Computed values

Formula	Case	Functional	Remark	Outward displacement of the Y atom [Å]	Number of the Y atom's remaining bonds to the surface
clean Y2O3(111) surface of the bixbyite phase	top Y atom (originally bonded to 5 O) carrying 3 Cl and 1 TMEDA (the surface has 3 H on its O atoms; TMEDA = tetramethylethylenediamine), 1.94 nm² surface cell	r2SCAN+rVV10	a state may be metastable	1.06	3